Calculations on monoclinic W3GaAl3Ge2 (C2) with r²SCAN yield a density of states N(E) averaged over approximately E_F ± 0.2 eV of 0.289 states/eV per atom.

With HSE12, we obtain for the monoclinic Zr3Ru2Si4 (010) surface (C2/m) (6.0-Å-thick slab) a density of states N(E) averaged over approximately E_F ± 0.2 eV of 0.414 states/eV per atom.

With PBEsol, we obtain for the tetragonal Hf5NbFe4 (101) surface (P4/mmm) (6.1-Å-thick slab) (remark: doubtful) a density of states N(E) averaged over approximately E_F ± 0.2 eV of 1.177 states/eV per atom.

Calculations on the (10-10) surface of Ti3MoAl2 (P-3m1) (11.6 Å film) with r²SCAN yield a density of states N(E) averaged over approximately E_F ± 0.2 eV of 0.649 states/eV per atom.

With r²SCAN+D3(BJ)+SOC, we obtain for the tetragonal Hf4CN3 (110) surface (P4/mmm) (11.3-Å-thick slab) a density of states N(E) averaged over approximately E_F ± 0.2 eV of 0.277 states/eV per atom.

With r²SCAN+SOC, we obtain for the hexagonal ScPdGa (11-20) surface (P-6m2) (10.9-Å-thick slab) a density of states N(E) averaged over approximately E_F ± 0.2 eV of 0.669 states/eV per atom.

With LDA, we obtain for tetragonal TiFe2Al5 (I4/mmm) a density of states N(E) averaged over approximately E_F ± 0.2 eV of 0.911 states/eV per atom, a spin polarisation in the vicinity of the Fermi level of -72.25 % and a maximum site-projected spin moment of 1.763 Bohr magnetons.

Calculations on the trigonal Mg3Ag2Ga4Al2 (0001) surface (P-3m1) (12.2-Å-thick slab) with PBEsol yield a density of states N(E) averaged over approximately E_F ± 0.2 eV of 0.358 states/eV per atom.

With PBEsol, we obtain for the monoclinic Ti6Ni2N (100) surface (C2/m) (15.1-Å-thick slab) a density of states N(E) averaged over approximately E_F ± 0.2 eV of 1.121 states/eV per atom.

With vdW-DF-cx, we obtain for the rhombohedral CuInSn (11-20) surface (R-3m) (6.7-Å-thick slab) a density of states N(E) averaged over approximately E_F ± 0.2 eV of 0.500 states/eV per atom.

Calculations on the (001) surface of NiCu3 (Pmmn) (12.9 Å film) with BEEF-vdW (remark: doubtful) yield a density of states N(E) averaged over approximately E_F ± 0.2 eV of 0.418 states/eV per atom.

With PBEsol, we obtain for a (100)-oriented slab of TaCo2Ni (thickness ≈ 9 Å, Cu substituted for the outermost Co) a density of states N(E) averaged over approximately E_F ± 0.2 eV of 0.918 states/eV per atom, a spin polarisation in the vicinity of the Fermi level of -10.70 % and a maximum site-projected spin moment of 0.579 Bohr magnetons.